{"compound": "FeCl₂ + O⁺ dissociation channel of the isolated, rearranged FeOCl₂⁺ ion", "method": "ωB97M-V//ωB97X-D3(BJ)", "remark": "not checked against measurements; the double hybrid and the other functionals disagree; unsure, as CCSD(T) disagrees", "dissociation energy at 0 K [eV]": 5.66}
{"compound": "a Si dangling bond (backed by three Si) with added Cl near the interface of HfO2 on Si(001)", "system": "0.7 Å into the Si from interface 2, the lower (001) face of Si against HfO2", "method": "r2SCAN", "remark": "one site in one model; the site was built around H, so may be tight; a lower structure may be missing; the passivant also bonds to other atoms; not checked against measurements", "passivation reaction energy (negative if exothermic) exchanging atoms with Cl2 molecules (Fermi level at mid-gap of Si) [eV]": -2.42, "passivation reaction energy (negative if exothermic) from HCl, releasing 1/2 H2 (Fermi level at mid-gap of Si) [eV]": -1.45}
{"compound": "p(2×2) asymmetric-dimer reconstruction of clean Si(100)", "system": "Sn atom (in Cl2Sn; bonded to 2 Cl, and to Si of the surface) of reacted SnCl4 (split into Cl2Sn (on Si) and 2 × Cl (on Si)), coverage 0.85 per nm²", "method": "r²SCAN+rVV10", "remark": "other products may be lower", "shortest bond length Sn-Cl [Å]": 2.71, "longest bond length Sn-Cl [Å]": 2.74, "bond length Sn-Si (to the surface) [Å]": 2.70, "height above the adsorbate-free surface's top heavy atom [Å]": 2.0}
{"compound": "the gas-phase reaction NiCp(allyl) → NiCp + allyl", "method": "CCSD(T)//PBE0-D3(BJ)", "remark": "not checked against measurements; a large T1 diagnostic; the program warned about an electronic state", "bond dissociation enthalpy at 298 K [kJ/mol]": 358.6}
{"compound": "hydroxylated monoclinic HfO₂(1̄11) surface (2.3 terminal OH/nm², 2.3 bridging OH/nm²)", "system": "Si atom (bonded to 2 H and Si, and to O of the surface) of intact adsorbed Si2H6, coverage 0.76 per nm²", "method": "PBEsol ΔSCF on r²SCAN+rVV10 geometries", "remark": "its lab check passed, but had no case like this", "core-level Si 2p3/2 binding energy (from the vacuum level of the adsorbate-free surface, calibrated to one measured line) [eV]": 105.67}
{"compound": "the reaction SiHCl2* → SiHCl* + Cl* on Si-terminated tetragonal WSi2(112)", "method": "optB88-vdW//rev-vdW-DF2", "remark": "the same calculation in rev-vdW-DF2 missed its lab check; the surface itself rearranges", "activation barrier from the adsorbed reactant [eV]": 0.60}
{"compound": "an isolated pair of neutral Ni and Os atoms", "system": "lowest electronic state found, head-on collision, by centre-of-mass energy", "method": "scalar-relativistic LDA", "remark": "not checked against measurements; lacks spin-orbit coupling, which matters here", "distance of closest approach (at 1 eV) [Å]": 1.620, "distance of closest approach (at 3 eV) [Å]": 1.567, "distance of closest approach (at 10 eV) [Å]": 1.445, "distance of closest approach (at 30 eV) [Å]": 1.277, "distance of closest approach (at 100 eV) [Å]": 1.060}
{"compound": "Mg-Nb co-doped wurtzite GaN with 8.33% Mg and 4.17% Nb on the cation sites", "system": "stress-free, one quasi-random Ga42Mg4Nb2N48 cell, single domain", "method": "HSE06", "remark": "the same calculation in r2SCAN+rVV10 missed its lab check", "piezoelectric constant d33 [pm/V]": 3.5, "piezoelectric constant d31 [pm/V]": -1.6, "piezoelectric constant d15 [pm/V]": -3.0, "piezoelectric constant d33,f of a clamped film (along c) [pm/V]": 2.57}
{"compound": "aqueous cleavage of the Si-Si bond of SiH2(OH)-SiH2CH3 (a cluster model of carbon-doped silicon) by F⁻", "system": "3 further explicit waters, etchant at 1 mol/L, associative path", "method": "DLPNO-CCSD(T)/CBS//B3LYP-D4 plus ωB97M-V/SMD solvation", "remark": "this method missed its lab check", "Gibbs energy barrier at 25 °C (largest rise from the reactants or any minimum reached first) [kJ/mol]": 89.7, "log10 of the Eyring rate per bond in s⁻¹ (25 °C, 1 mol/L of etchant)": -2.9}
{"compound": "decomposition of surface-bound CH₃NCCH₂ to surface-bound CH₃NCCH and hydrogen adatom on Ru(101̄1)", "method": "harmonic transition-state theory on RPBE//rev-vdW-DF2", "log10 of the forward rate constant in s⁻¹ (200 °C)": 9.1, "log10 of the forward rate constant in s⁻¹ (300 °C)": 9.9, "log10 of the forward rate constant in s⁻¹ (400 °C)": 10.4, "log10 of the backward rate constant in s⁻¹ (300 °C, per site at unit coverages)": 6.4, "log10 of the reaction probability per collision from the gas (300 °C)": 0.0}
{"compound": "amorphous 1:1:2 indium-gallium-zinc oxide", "system": "O atom (bonded to 1 In, 1 Ga and 2 Zn; 2.62 Å from the defect) at interstitial H (charge -1; as H on metal; nearest metals Zn at 1.7 Å, Zn at 1.8 Å, Ga at 2.2 Å, Zn at 2.9 Å and Zn at 3.1 Å)", "method": "HSE06 on r²SCAN geometries", "remark": "such values missed their lab check; a learned potential made the glass; usually not the lowest form at this charge; includes a lasting rearrangement of the glass", "quadrupole coupling C_Q of ¹⁷O [MHz]": 3.54}
{"compound": "Si₃Ge (P-4m2) doped with tin to 2.5×10²⁰ cm⁻³ (2.08% of the germanium sites)", "system": "ordered alloy, periodic array of neutral dopants, at the undoped r2SCAN lattice, no spin-orbit coupling", "method": "LAK on r²SCAN geometries", "remark": "not checked against measurements", "band velocity relative to the undoped band's (corrected for the array's band folding, conduction band, at the level that one electron per dopant would reach)": 1, "spectral weight kept by the unfolded band (conduction band, at the level that one electron per dopant would reach) [%]": 100, "share of the band on Sn (conduction band, at the level that one electron per dopant would reach) [%]": 1.0, "share of the band on the replaced atom before doping (conduction band, at the level that one electron per dopant would reach) [%]": 0.9}